Computed values

hexagonal close-packed nickel, N_i
functional: r2SCAN meta-GGA
binding energy Eb of one inserted N atom: -0.50 eV
relaxation volume of one N interstitial: 7.4 Å^3
net spin moment change of the simulation cell after inserting one nitrogen atom: -2 μB